DFT results

Calculations on Al2AsSb (P-4m2, No. 115) with PBEsol+D3(BJ)+SOC yield a mean atomic volume of 25 A^3/atom.